Calculated properties

1. cubic NbC: LAK (remark: not checked against measurements) ballistic conductance per unit area across the (001) plane 0.919 ×10¹⁵ S/m², ballistic conductance per unit area across the (110) plane 1.05 ×10¹⁵ S/m², ballistic conductance per unit area across the (111) plane 1.11 ×10¹⁵ S/m², average Sharvin conductance per unit area over all plane orientations 1.05 ×10¹⁵ S/m²
2. amorphous form of Ga2O3, O atom (bonded to 3 Ga; 3.83 Å from the defect) at interstitial H (charge -1; as a hydroxyl; nearest metals Ga at 2.5 Å, Ga at 2.6 Å, Ga at 2.6 Å, Ga at 2.7 Å and Ga at 3.0 Å): HSE06 on r²SCAN geometries (remark: such values missed their lab check; a learned potential made the glass; metals trap two of the electrons, and in HSE06 such forms are almost never as stable as charge +1) C_Q(¹⁷O) 5.68 MHz
3. Si-Si bond cleavage in Si(SiH3)2(OH)-SiH3 (a cluster model of silicon) by F⁻ in aqueous solution, associative pathway, 6 additional explicit waters, etchant concentration 1 mol/L: r²SCAN-D4/SMD//B3LYP-D4 (remark: this method missed its lab check; the change with temperature is unreliable; rough, as its top isn't a saddle) log10 k (Eyring, per bond, k in s⁻¹, 80 °C, 1 M etchant) 1.5
4. clean GaN(10-10) surface with one substitutional indium atom at the nearest like top-layer site not directly bonded to the reacting site, reaction NH3(g) → NH2* + H* (dissociative adsorption; NH2 goes to the Ga atom and H to the N atom) at two bonded surface atoms (bare Ga and bare N), cell cross-section 1.32 nm² parallel to the surface: transition-state theory on HSE06-D3(BJ)//r²SCAN+rVV10 (remark: r2SCAN+rVV10 missed its lab check on barriers; the adsorbed state is at another site) base-10 logarithm of the rate constant (s⁻¹) at 700 °C, with the adsorbed state as the initial state 9.1, base-10 logarithm of the rate constant (s⁻¹) at 900 °C, with the adsorbed state as the initial state 9.8, base-10 logarithm of the rate constant (s⁻¹) at 1100 °C, with the adsorbed state as the initial state 10.4
5. first transition state in the aqueous cleavage of the Si-C bond of Si(OH)3-CH2SiH3 (a cluster model of SiC or SiCO) by F⁻, 2 further explicit waters, etchant at 1 mol/L, associative path; at this point: Si-F forms: ωB97M-V/SMD//B3LYP-D4 WBI(Si–C_leaving) 0.75, partial charge on the central Si from IAO population analysis 1.82 e, charge of the departing C atom in the intrinsic atomic orbital basis -1.12 e, WBI of the forming Si–F bond 0.19
6. As in place of one Si atom in the top plane of the Si-terminated MnP-type RhSi(011) surface, indexed with b < a < c: rev-vdW-DF2 As height above the topmost atoms of the clean surface 0.44 Å, As displacement from the ideal lattice site 0.44 Å, nearest As–Rh separation 2.54 Å, nearest As–Si separation 2.68 Å, QTAIM charge of As 0.04 e, Δr_max (host atoms) 0.09 Å
7. α-SnO (P4/nmm), nitrogen in an interstitial position: HSE06 hybrid DFT (remark: a further charge may be stable; a lower state may be missing; this method missed its lab check) upper limit of the stable charge-state range 0.00 e, lower end of the stable charge-state range -1 e
8. Cl occupying the oxygen site in a-InGaZnO4 cooled from the melt at 3 K/ps, site-averaged, EF at the CBM, relative to ½Cl2 and ½O2: HISS (remark: a learned potential made the glass; not checked against measurements) ΔEf (charge +1) 2.27 eV
9. bond-switching model of amorphous SiO2 at normal density, reaction Si-O + H2O → Si-OH + H-O of one molecule with one Si-O bond, attack at the Si of one SiO4 unit, 1.64 Å bond picked for low final-state energy, leaving O shared by 2 Si with a bridging angle of 143°: transition-state theory on r²SCAN+rVV10 (remark: not checked against measurements; the glass is a bond-switching model; no tunnelling or back reaction) log10 of the pre-exponential factor in s⁻¹ at 900 °C, including the zero-point contribution 12.3
10. amorphous In-Ga oxide (In:Ga = 1:1), Ga atom (bonded to 4 O at 1.81 to 1.88 Å), defect-free, quenched sample 1: r2SCAN meta-GGA (remark: such values missed their lab check; a learned potential made the glass) quadrupole interaction constant C_Q of the ⁷¹Ga nucleus 14.6 MHz, EFG asymmetry parameter η 0.61
11. beta-Si3N4 (P63/m), carbon substitutional on silicon neighboring a magnesium substitutional on silicon, charge 0, atom: C with 3 N at 1.32 to 1.42 Å, part of the defect: r²SCAN ΔSCF (remark: such values missed their lab check) C 1s BE shift referenced to the carbon-on-silicon defect with charge 0 -1.01 eV, initial-state contribution to the C 1s core-level shift relative to substitutional C on the Si site in charge state 0 -1.14 eV, final-state contribution to the C 1s core-level shift relative to C on the Si site in charge state 0 0.13 eV
12. orthorhombic SnPdLa (Pnma), structure optimized with r2SCAN, axes chosen so that c > a > b: LAK mean Fermi velocity vF 3.34 ×10⁵ m/s
13. single W-for-Ta substitution 0.8 Å under the terminating Si plane of TaSi2(10-12): BEEF-vdW on rescaled rev-vdW-DF2 geometries (remark: the same calculation in rev-vdW-DF2 missed its lab check on pure metals) W_Ta defect formation energy with chemical potentials from solid W and solid Ta 0.38 eV, energy change on moving the impurity to this site from an equivalent site 4.2 Å below the surface -0.19 eV
14. surface reaction SiOC(CH3)(CHC(CH3)(O))(ads) → acac(ads) + Si(ads) on Ru(10-15), acac: acetylacetonate: harmonic transition-state theory on r²SCAN+rVV10//rev-vdW-DF2 (remark: the same calculation in rev-vdW-DF2 missed its lab check on barriers) log10 kf(200 °C) in s⁻¹ 6.3, log10 kf(300 °C) in s⁻¹ 7.6, log10 kf(400 °C) in s⁻¹ 8.5, log10 of the site-normalized backward rate constant in s⁻¹ at unit coverages, 300 °C 4.7
15. In2O3(111) (bixbyite, clean surface), surface In atom (bonded to 5 O, and to Cl of the adsorbate; 1.2 Å below the adsorbate-free surface's top heavy atom) beside the adsorbed product of the step MoO2Cl2 → MoO2Cl* + Cl*, adsorbed at an areal density of 0.56/nm²: r²SCAN ΔSCF on r²SCAN+rVV10 geometries (remark: its lab check passed, but had no case like this; the product may have lower forms) indium 3d5/2 core-electron binding energy shift (ΔCEBE) from the same level in the substrate 0.35 eV, In 3d5/2 CLS in the initial-state approximation, relative to the substrate peak 0.28 eV, In 3d5/2 final-state shift vs. the substrate line 0.07 eV
16. In-Ga-Zn oxide (amorphous, 2:1:2 metal atomic ratio), O atom (neighbours Ga at 1.87 Å (which has 4 O), Ga at 1.98 Å (5 O), Zn at 2.05 Å (5 O)), pristine, quenched model 2, 1 eV broadening, energies calibrated against the measured ZnO peak: r²SCAN with a full core hole (remark: such values missed their lab check; a learned potential made the glass) O K-edge onset energy (σ = 0.25 Mb) 532.28 eV, center of gravity of the O K-edge absorption from 528 to 548 eV 538.46 eV, oxygen K-edge absorption peak energy (1st of 3 peaks) 534.5 eV, E_peak (O K-edge XAS, 2nd of 3 peaks) 537.4 eV, O K-edge absorption peak energy (3rd of 3 peaks) 542.4 eV
17. In-Ga-Zn oxide (amorphous, 2:1:1 metal atomic ratio), O atom (bonded to 3 In and 1 Ga; to 2 In and 1 Ga without the defect; 2.71 Å from the defect) at interstitial H (charge -1; as a hydroxyl; nearest metals Ga at 2.5 Å, Ga at 2.6 Å, In at 2.7 Å, In at 2.7 Å and In at 2.8 Å): r2SCAN meta-GGA (remark: not checked against measurements; a learned potential made the glass; metals trap two of the electrons, and in HSE06 such forms are almost never as stable as charge +1; includes a lasting rearrangement of the glass; without the cell's charged background, about 0.2 eV higher per unit of positive charge; with the core hole its sign may differ) initial-state contribution to the O 1s binding energy shift from the average over O atoms in the defect-free film 0.13 eV, initial-state chemical shift of the O 1s XPS binding energy from the same atom's defect-free value 0.45 eV
18. bare amorphous HfO2, reaction Hf(NEtMe)4 → Hf(NEtMe)3* + NEtMe* (Hf(NEtMe)4 = tetrakis(ethylmethylamido)hafnium), 1.19 nm² cell: HSE06-D3(BJ)//r²SCAN+rVV10 (remark: not checked against measurements; one patch of a glass that a learned potential made) annealed-surface reaction energy, separated reactants to adsorbed products -4.76 eV
19. cuprite Cu2O, hydrogen in an interstitial position neighboring hydrogen in an interstitial position, lowest formation energy configuration for each q: r2SCAN meta-GGA (remark: the supercell may bias an open shell's anisotropy; not checked against measurements) lower bound over defect orientations of the formation energy change per unit tensile biaxial strain in the (001) plane, charge +1, Fermi level at VBM -44 meV/%, biaxial strain coefficient of the defect formation energy ((001) plane, tensile positive), highest value over all orientations, charge state +1, Fermi energy at the valence-band edge 17 meV/%, rate of change of the formation energy with uniaxial-stress tensile strain along [110], q = +1, Fermi energy at the valence band edge, lowest value over orientations -15 meV/%, strain coefficient of the formation energy (tension positive) for uniaxial loading along [110] with free lateral relaxation, most positive over orientations, charge +1, Fermi level at EV 7 meV/%
20. the gas-phase reaction Hf(CH3O)(MeCp)2(CH3) + Si(OH)(NH2)3 → Hf(OSi(NH2)3)(CH3O)(MeCp)(CH3) + MeCpH, second reactant: a molecular model of a silanol on nitride; surface modeled: silicon nitride; MeCpH: 1-methylcyclopentadiene: r²SCAN-D4//ωB97X-D3(BJ) (remark: not checked against measurements) activation enthalpy at 298 K relative to the separated reactants on the singlet surface 26.4 kJ mol⁻¹
21. dissociation of adsorbed CHNH2 into adsorbed NH2 and CH on Si-terminated C49 TiSi2(021) (lattice parameters a < c < b): RPBE//rev-vdW-DF2 barrier height from the adsorbed reactant to the transition state 1.04 eV
22. O solute atom at the Σ3 (111) symmetric tilt grain boundary about [1-10] in fcc Al, one Al atom replaced by solute per 0.83 nm² of GB, 0.4 Å from the boundary plane: r2SCAN meta-GGA (remark: this method missed its lab check; the solute relaxes over 1 Å off that site) segregation energy relative to an interstitial site in bulk Al (negative = favorable segregation) 0.63 eV
23. NbCl5/Ge(100)-p(2×2), clean surface with buckled dimers, molecular adsorbate, areal density 0.78 nm⁻²: r²SCAN+rVV10 (remark: this method missed its lab check; partly dissociated, with a bond stretched by over 18%) adsorption energy, defined as E(adsorbate/surface) − E(surface) − E(free adsorbate) -1.92 eV
24. 8-formula-unit SrTiO3 perovskite supercell with 4 Zr substituted for Ti, a single unstressed quasirandom cell of Cc symmetry, pseudocubic lattice parameters a ≤ b ≤ c: DFT (PBEsol) (remark: the same calculation in r2SCAN+rVV10 missed its lab check; the cell is polar, so this may be a frozen ferroelectric's response; omits the quantum motion that keeps real SrTiO3 non-polar) a-axis soft-mode frequency 68 1/cm, polar soft-mode frequency ωSM along b 68 1/cm, soft-mode frequency along the c axis 68 1/cm, ratio of the soft-mode dielectric strength to the ionic permittivity along a 0.23, fraction of the b-axis ionic permittivity due to the soft mode 0.24, relative contribution of the soft mode to the lattice dielectric constant along c 0.24